{"compound": "the reaction Ru(acac)(CO)* → Ru(CO)* + acac* on Ru(0001)", "system": "acac: acetylacetonate", "method": "rev-vdW-DF2", "remark": "this method puts whole depositions too far uphill", "ΔE of reaction with adsorbates at infinite separation [eV]": 0.14}
{"compound": "amorphous InGaZnO4 of low density (5.53 g/cm³)", "system": "O atom (bonded to 1 In, 1 Ga and 1 Zn; 3.09 Å from the defect) at interstitial H (charge +1; as a hydroxyl; nearest metals Ga at 2.3 Å, Zn at 2.6 Å, Zn at 2.9 Å, Zn at 3.6 Å and Zn at 3.6 Å)", "method": "r²SCAN", "remark": "not checked against measurements; a learned potential made the glass; includes a lasting rearrangement of the glass; without the cell's charged background, about 0.2 eV higher per unit of positive charge; with the core hole its sign may differ", "initial-state oxygen 1s core-electron binding energy minus its mean value in the film without defects [eV]": -0.53, "initial-state oxygen 1s core-electron binding energy minus that of the same atom without the defect [eV]": -0.06}
{"compound": "HfCl4 adsorbed on AlN(0001), with OH on three in four of the top Al atoms and H2O on the rest", "system": "coverage 1.00 per nm², intact", "method": "ωB97M-V//r²SCAN+rVV10", "remark": "not checked against measurements; the slab has an unscreened polarization field; the surface is metastable, as it has a lower form; at best metastable, as a reacted form is lower in r2SCAN+rVV10; a bond of the surface opens", "binding energy to the surface (negative if bound) [eV]": -2.33}
{"compound": "P63mc GaN containing 2.7×10²¹ cm⁻³ of Si_Ga substitutional defects (6.25% of Ga sites)", "system": "periodic array of neutral dopants, at the undoped r2SCAN lattice", "method": "r²SCAN", "remark": "not checked against measurements", "mean normal strain (ε_xx + ε_yy + ε_zz)/3 on freeing the cell [%]": -0.026, "relative change in lattice parameter c on relaxing the cell [%]": 0.095, "basal-plane strain upon cell relaxation [%]": -0.087, "(Δa/a)/N_dopant [Å3]": -0.10, "computed strain-induced band-gap shift (dopant lattice strain only) [eV]": -0.001}
{"compound": "dissociative attachment process e + SiHBr2 → H⁻ + SiBr2 in the gas phase", "method": "PBE0-D3(BJ)//ωB97X-D3(BJ)", "remark": "not checked against measurements", "reaction threshold energy from thermochemistry at 0 K [eV]": 1.49}
{"compound": "gaseous InMe2(PH3)⁻", "system": "singlet, in loosely held pieces, anion of: dimethyl(phosphine)indium", "method": "ωB97X-D3(BJ)", "minimum In-C distance [Å]": 2.290, "d(In–P) [Å]": 3.681}
{"compound": "rupture of the Si–N linkage of Si(NH2)F2–NH2 (a molecular model of silicon nitride) by HF and H3O⁺ acting together in water", "system": "3 further explicit waters, etchant at 1 mol/L, its parts already together, associative path", "method": "B3LYP-D4/C-PCM", "remark": "this method missed its lab check; ωB97M-V's Si-N barriers are far below those from measured etch rates", "increase in Gibbs energy at 25 °C across the pair of points setting the barrier in ωB97M-V [kJ mol⁻¹]": 75.9}
{"compound": "isolated neutral Tc–Lu diatomic system", "system": "lowest electronic state found, classical scattering by the repulsive part of the potential, by centre-of-mass energy", "method": "scalar-relativistic MP2", "remark": "not checked against measurements; less sure, as one determinant describes the pair poorly; far from CCSD(T), as second order isn't enough", "σ_MT(E = 100 eV) [Å²]": 4.51, "σ_MT(E = 300 eV) [Å²]": 3.09, "σ_MT(E = 1000 eV) [Å²]": 1.85, "σ_MT(E = 3000 eV) [Å²]": 1.05}
{"compound": "La-doped HfO2/SiO2 gate stack on Si(001)", "system": "Si atom (bonded to 4 O at 1.59 to 1.62 Å; 1.7 Å into the amorphous SiO2 from the Si/SiO2 interface at the channel's upper face) in a stack", "method": "PBEsol ΔSCF on HSE06 geometries", "remark": "atoms' shifts narrowly missed their lab check; one small model of the interface; the frozen core made Si's shifts 12% too large in test molecules; includes this model's interface dipole", "core-level shift (CLS) of Si 2p from its mean binding energy at interior sites of the silicon layer [eV]": 3.41, "Si 2p binding-energy shift in the initial-state approximation, referenced to the mean line inside the silicon [eV]": 1.54, "final-state term of ΔE_B(Si 2p) relative to the mean line in the Si interior [eV]": 1.87}
{"compound": "gas-phase reaction PtCl2 → PtCl + Cl", "method": "a collision-limit estimate on ωB97M-V//PBE0-D3(BJ)", "remark": "not checked against measurements; spin-orbit coupling is treated only roughly; the program warned about an electronic state", "log10 k_∞ (s⁻¹), upper bound, 200 °C": -19.0, "log10 k_∞ (s⁻¹), upper bound, 300 °C": -12.7, "log10 k_∞ (s⁻¹), upper bound, 400 °C": -8.3}
{"compound": "substrate-free MoS2 monolayer with sulfur vacancies on 1/16 of its top-face S sites and adsorbed HCl", "system": "coverage 0.72 per nm², intact", "method": "ωB97M-V//r²SCAN+rVV10", "remark": "not checked against measurements", "binding energy to the surface (negative if bound) [eV]": -0.29}
{"compound": "F⁻-induced Si–N scission of Si(NHSiH3)(OSiH3)(OH)-NHSiH3 (SiON cluster model) in water", "system": "3 further explicit waters, etchant at 1 mol/L, associative path", "method": "PBE0-D3(BJ)/SMD//B3LYP-D4", "remark": "this method missed its lab check; the change with temperature is unreliable; ωB97M-V's Si-N barriers are far below those from measured etch rates", "common logarithm of the transition-state theory (TST) rate per bond per second in 1 molar etchant at 80 °C": 1.2}